A free-standing 0.99 nm diameter [110] nanowire of Co (cobalt) (space group Fm3̄m) (periodic cell containing 18 atoms) was studied in DFT-PBEsol, where its bond deficit of the ideal cut normalised to the bulk bond count (r_cut = 2.94 Å) equals 22 % and its share of atoms with fewer nearest neighbours than in the bulk (ideal cut) equals 67 %.

A free-standing 0.94 nm diameter [001] nanowire of Al₃Hf (space group I4/mmm) (D0₂₂ structure, 36 atoms per repeat, Al₂₇Hf₉) was studied in DFT-r2SCAN, where its bond deficit of the ideal cut normalised to the bulk bond count (r_cut = 3.33 Å) equals 30 % and its share of atoms with fewer nearest neighbours than in the bulk (ideal cut) equals 78 %.

Within DFT-r2SCAN, a free-standing 0.6 nm diameter [100] nanowire of AlSc (space group Pm3̄m) (5 atoms/cell, cell formula Al₃Sc₂) is found to have a bond deficit of the ideal cut normalised to the bulk bond count (r_cut = 3.51 Å) of 49 % and a share of atoms with fewer nearest neighbours than in the bulk (ideal cut) of 100 %.